When CaRh₄O₈ [#166] is calculated with r²SCAN, the interband contribution to ε2 at 3 eV is 5.6 and the interband contribution to ε2 at 5 eV is 5.2. When Eu₂PdSi₃ [#191] is calculated with r²SCAN, the interband contribution to ε2 at 3 eV is 11 and the interband contribution to ε2 at 5 eV is 7.2. When NbNi5Cu2 [I4/mmm] is calculated with r²SCAN, the interband contribution to ε2 at 3 eV is 18 and the interband contribution to ε2 at 5 eV is 7.1. We ran r²SCAN on BaY2Rh9 [R-3m] and found that its interband contribution to ε2 at 0.5 eV is 96, its interband contribution to ε2 at 0.75 eV is 73, its interband contribution to ε2 at 1 eV is 55, its interband contribution to ε2 at 1.25 eV is 48, its interband contribution to ε2 at 1.5 eV is 40 and its interband contribution to ε2 at 2 eV is 28.